{"compound": "single germanium adatom on a bare GaAs(110) surface", "method": "r2SCAN+rVV10", "remark": "this method missed its lab check on barriers", "lowest hopping diffusion barrier [eV]": 0.487, "hopping barrier in the direction with the second-lowest diffusion barrier [eV]": 0.998}
{"compound": "isolated Zn adatom on monolayer-H-covered diamond(111), one H bonded to each top C atom", "method": "rev-vdW-DF2", "remark": "the same calculation in r2SCAN+rVV10 missed its lab check on barriers; a barrier under about 0.01 eV isn't resolved", "lowest hopping diffusion barrier [eV]": 0.001}
{"compound": "single silicon adatom on a bare ZrN(100) surface", "method": "RPBE", "remark": "the same calculation in r2SCAN+rVV10 missed its lab check on barriers; the program warned about an electronic state", "lowest hopping diffusion barrier [eV]": 1.820}
{"compound": "lone Pd ad-atom on Hf(0001)", "method": "RPBE", "remark": "the same calculation in r2SCAN+rVV10 missed its lab check on barriers; the slab's magnetism may be an artefact", "lowest hopping diffusion barrier [eV]": 0.261}
{"compound": "single zinc adatom on a bare InP(110) surface", "method": "rev-vdW-DF2", "remark": "the same calculation in r2SCAN+rVV10 missed its lab check on barriers; the adatom is metastable, as it's lower once it enters or rearranges the surface", "lowest hopping diffusion barrier [eV]": 0.409, "hopping barrier in the direction with the second-lowest diffusion barrier [eV]": 0.618}
{"compound": "a single Ga adatom on Ru(10-10)", "method": "RPBE", "remark": "the same calculation in r2SCAN+rVV10 missed its lab check on barriers; the program warned about an electronic state; the slab's magnetism may be an artefact", "lowest hopping diffusion barrier [eV]": 0.321}
{"compound": "a single Co adatom on Ni(100)", "method": "r2SCAN+rVV10", "remark": "this method missed its lab check on barriers", "lowest hopping diffusion barrier [eV]": 0.741, "activation barrier for atomic exchange between the adatom and the surface layer [eV]": 1.212}
{"compound": "single Si atom adsorbed on monolayer MoSe2", "method": "r2SCAN+rVV10", "remark": "this method missed its lab check on barriers; the search for paths was incomplete; functionals disagree on its spin", "lowest hopping diffusion barrier [eV]": 0.204}
{"compound": "a single P adatom on monolayer 1T-PtSe2", "method": "DFT-PBEsol", "remark": "the same calculation in r2SCAN+rVV10 missed its lab check on barriers; the adatom is metastable, as it's lower once it enters or rearranges the surface; it may sink or react before it hops", "lowest hopping diffusion barrier [eV]": 1.083}
{"compound": "lone Zn ad-atom on Au(100)", "method": "r2SCAN+rVV10", "remark": "this method missed its lab check on barriers", "lowest hopping diffusion barrier [eV]": 0.673}
{"compound": "lone Zn ad-atom on Ta(100)", "method": "DFT-PBEsol", "remark": "the same calculation in r2SCAN+rVV10 missed its lab check on barriers", "lowest hopping diffusion barrier [eV]": 0.666}
{"compound": "a single Si adatom on bare InAs(110)", "method": "r2SCAN+rVV10", "remark": "this method missed its lab check on barriers; a lower site may have been missed; the adatom is metastable, as it's lower once it enters or rearranges the surface", "lowest hopping diffusion barrier [eV]": 0.614, "hopping barrier in the direction with the second-lowest diffusion barrier [eV]": 1.017}
{"compound": "a single F adatom on monolayer h-BN", "method": "r2SCAN+rVV10", "remark": "this method missed its lab check on barriers", "lowest hopping diffusion barrier [eV]": 0.566}
{"compound": "lone Co adatom on the Ag-alloyed Cu(111) surface, with Ag in 25% of top-layer sites", "method": "DFT-PBEsol", "remark": "not checked against measurements; the added element's arrangement is assumed", "lowest hopping diffusion barrier [eV]": 0.523}
{"compound": "single Co adatom on a coherently strained Ru bilayer on a substrate of Rh(111)", "method": "RPBE", "remark": "not checked against measurements; the added element's arrangement is assumed", "lowest hopping diffusion barrier [eV]": 0.255}
{"compound": "single adsorbed Pd atom on θ-TaN(0001) bearing a full NH layer at the next N positions", "method": "RPBE", "remark": "the same calculation in r2SCAN+rVV10 missed its lab check on barriers; an idealized termination", "lowest hopping diffusion barrier [eV]": 0.034}
{"compound": "lone Ni ad-atom on Pt(100)", "method": "DFT-PBEsol", "remark": "the same calculation in r2SCAN+rVV10 missed its lab check on barriers", "lowest hopping diffusion barrier [eV]": 1.062, "activation barrier for atomic exchange between the adatom and the surface layer [eV]": 0.729}
{"compound": "isolated Sb atom adsorbed on the clean α-Al2O3(0001) surface", "method": "r2SCAN+rVV10", "remark": "this method missed its lab check on barriers", "lowest hopping diffusion barrier [eV]": 0.583}
{"compound": "lone Ga adatom on Cl/Si(111) with every first-layer Si atom bearing one Cl", "method": "r2SCAN+rVV10", "remark": "this method missed its lab check on barriers; may depend on the cell and k-mesh", "lowest hopping diffusion barrier [eV]": 0.146}
{"compound": "a single Ag adatom on Al(111) under 1.5% of biaxial compression", "method": "DFT-PBEsol", "remark": "not checked against measurements", "lowest hopping diffusion barrier [eV]": 0.060}
{"compound": "single palladium adatom on a bare TaC(100) surface", "method": "RPBE", "remark": "the same calculation in r2SCAN+rVV10 missed its lab check on barriers", "lowest hopping diffusion barrier [eV]": 0.334}
{"compound": "isolated Co atom adsorbed on the basal plane of single-layer 1T-HfSe2", "method": "r2SCAN+rVV10", "remark": "this method missed its lab check on barriers; may depend on the cell and k-mesh; assumes that the spin changes freely along the path; functionals disagree on its spin", "lowest hopping diffusion barrier [eV]": 0.763}
{"compound": "single Ti atom adsorbed on monolayer WS2", "method": "DFT-PBEsol", "remark": "the same calculation in r2SCAN+rVV10 missed its lab check on barriers; a closer site of lower spin may have been missed; the adatom is metastable, as it's lower once it enters or rearranges the surface; it may sink or react before it hops", "lowest hopping diffusion barrier [eV]": 0.736}
{"compound": "single Pd atom adsorbed on monolayer MoTe2", "method": "r2SCAN+rVV10", "remark": "this method missed its lab check on barriers", "lowest hopping diffusion barrier [eV]": 0.509}
{"compound": "single silicon adatom on a bare MgO(100) surface", "method": "r2SCAN+rVV10", "remark": "this method missed its lab check on barriers; assumes that the spin changes freely along the path", "lowest hopping diffusion barrier [eV]": 1.045}
{"compound": "one Al atom on an otherwise adsorbate-free monoclinic HfO2(-111) slab", "method": "DFT-PBEsol", "remark": "the same calculation in r2SCAN+rVV10 missed its lab check on barriers", "lowest hopping diffusion barrier [eV]": 0.887, "hopping barrier in the direction with the second-lowest diffusion barrier [eV]": 1.155}
{"compound": "single gallium adatom on a bare RuAl(110) surface", "method": "r2SCAN+rVV10", "remark": "this method missed its lab check on barriers; the program warned about an electronic state; the slab's magnetism may be an artefact", "lowest hopping diffusion barrier [eV]": 0.627, "hopping barrier in the direction with the second-lowest diffusion barrier [eV]": 0.910}
{"compound": "a single In adatom on Nb(110)", "method": "DFT-PBEsol", "remark": "the same calculation in r2SCAN+rVV10 missed its lab check on barriers", "lowest hopping diffusion barrier [eV]": 0.142}
{"compound": "lone Fe ad-atom on Re(0001)", "method": "RPBE", "remark": "the same calculation in r2SCAN+rVV10 missed its lab check on barriers", "lowest hopping diffusion barrier [eV]": 0.216}